Computed values

According to GGA-PBEsol, zinc-blende AlP(110) surface [F-43m] (slab thickness = 7.7 Å) has a conduction band minimum below the vacuum level of 4.46 eV.

At the GGA-PBEsol level, NaInSeTe(100) surface [C2/m] (slab thickness = 4.0 Å) shows an ionization energy of 5.78 eV.

According to GGA-PBEsol, TiNbO<sub>4</sub>(100) surface [Cmmm] (slab thickness = 9.9 Å) has a WF of 4.80 eV.

According to rev-vdW-DF2, NbWS4 [Cm] has an electronic density of states near the Fermi level (within about 0.2 eV) of 0.466 states/eV per atom.

According to SevenNet-0 (machine-learned potential), LaFe<sub>2</sub>Si<sub>2</sub>(100) surface [I4/mmm] (slab thickness = 8.1 Å) has a surface energy σ of 1.42 J/m2.

At the GGA-PBE level, a neutral potassium-site vacancy (VK) in KZnP [P6<sub>3</sub>/mmc] (24-atom simulation cell, -1% equibiaxial strain parallel to (0001)) shows a mean outward NN displacement Δr around the defect of 0.002 Å and a greatest distance moved by any host atom of 0.073 Å.

According to GGA-PBEsol, the (001) surface of FeNi2 [P2/m] (12.1 Å film) has a WF of 5.12 eV.

At the GGA-PBEsol level, nitrogen at the oxygen position (NO) (site 5 of 5) in WReO<sub>6</sub> [Pmma] (sublattice concentration 1/24) shows a unit-cell edge length a of 5.348 Å, a unit-cell edge length b of 3.772 Å, a lattice parameter c of 10.70 Å, a mean dopant–neighbour distance over the 2 closest atoms of 1.838 Å and a change in average atomic volume of 0.556 %.

At the r²SCAN level, silver at the palladium position (AgPd) (site 2 of 3) in Y<sub>3</sub>Pd<sub>4</sub> [R-3] (sublattice concentration 1/16) shows an electronic density of states near the Fermi level (within about 0.4 eV) of 0.526 states/eV per atom.

According to GGA-PBEsol, Al2B2PN3 [Fmm2] has a highest Γ-point phonon frequency of the simulation cell of 858.3 cm-1.

According to PBE+rVV10L, a sheet of 3R-MoS2 [R3m] (1 layer) has a calculated energy gap of 1.74 eV.

According to GGA-PBE, a neutral Fe-on-Al antisite in L12 AlFe3 [Pm-3m] (32-atom cell) has an electronic density of states near the Fermi level (within about 0.4 eV) of 0.831 states/eV per atom, a degree of spin polarisation around E<sub>F</sub> of -25.66 %, a total magnetization of the cell of 57.37 μB and a largest atomic spin magnetic moment of 2.478 μB.